Computed values

Formula; Symmetry; Theory; μn from AMSET at 300 K and 10¹⁹ electrons/cm³ [cm² V⁻¹ s⁻¹]; Intrinsic electron–polar-phonon scattering rate at 300 K [per ps]; Fraction of electron scattering due to polar phonons in the pure crystal at 300 K [%]
ZrSe2 (zirconium(IV) selenide); P-3m1, No. 164; AMSET (r²SCAN's bands fitted to HSE06's, with spin-orbit coupling); 71; 78.5; 96